Compound	Space group	System	Theory	Theoretical band gap E_g [eV]
(001)-oriented cubic GaYF₆ surface	Fm3̄m, cubic	12.2 Å film	HISS	8.4
(001)-oriented monoclinic IrYO₄ surface	P2₁/c, monoclinic	7.2 Å film	hybrid DFT (HSE06)	0.8
orthorhombic Y₄ON	F222, orthorhombic	-	DFT-PBEsol	0.0
orthorhombic TaZr₂Ge₆	C222, orthorhombic	-	HISS	0.0